Computed values

We ran HSE on a bromine dopant on an oxygen site in orthorhombic molybdenum(VI) oxide (Wyckoff position 4c, coordinated by 1 Mo at an average distance of 1.67 Å) and found that its Br–Mo nearest-neighbour bond length for charge +1 is 2.28 Å, its bromine displacement from the lattice site in the +1 charge state is 0.27 Å, its Br–Mo nearest-neighbour bond length for charge 0 is 2.34 Å and its bromine displacement from the lattice site in the 0 charge state is 0.27 Å.